When C$_{10}$H$_{8}$O$_{2}$ (P2$_{1}$, no. 4) is calculated with r2SCAN+rVV10, the hole mass along the b-axis is 2.0 m0, the hole mass 17° off the c-axis is 4.5 m0 and the effective mass of holes at 17° to the bc-plane normal is 12 m0.